Computed values

1. gaseous As(OEt)3: PBE0-D3(BJ) r_min(As–O), centre to ligand 1.757 angstrom, longest As-O bond length, centre to ligand 1.790 angstrom, IAO charge on the central As 1.24 e, Bader partial charge on the As centre 1.80 e
2. gaseous As(OEt)3⁻, doublet, anion of: triethoxyarsine: ωB97X-D3(BJ) (remark: the ion is at best metastable) minimum center–ligand bond length r(As–O) 1.803 angstrom, longest As(center)–O(ligand) distance 2.042 angstrom, θ_min(O–As–O) 84 deg, maximum O-As-O angle 169 deg